Simulation summary

[PBE+D3(BJ)] CdHgBr4 [C2/m, No. 12]: mean distance between the bromine site and the 3 closest atoms = 2.822 Å
[PBE+D3(BJ)] LiBiBr4 [C2/m]: mean distance between the bromine site and the 3 closest atoms = 2.823 Å